Calculated properties

Calculations on Si replacing Ga, plus added H, near the interface of an amorphous HfO2 layer on amorphous InGa3Zn2O8 (at a depth of 3.0 Å in amorphous InGa3Zn2O8 from interface 1) with DFT-r2SCAN (remark: one site in one model; not checked against measurements) yield an E_b (positive if bound) vs. interstitial H 4.9 Å into amorphous InGa3Zn2O8, E_F at the valence band maximum of amorphous InGa3Zn2O8 of 0.04 eV, a binding energy versus interstitial H 4.9 Å into amorphous InGa3Zn2O8, positive if bound, E_F at the center of the a-InGa3Zn2O8 band gap of 0.04 eV and a binding energy relative to interstitial H 4.9 Å into amorphous InGa3Zn2O8, bound positive, Fermi level at the amorphous InGa3Zn2O8 conduction band edge of 0.04 eV.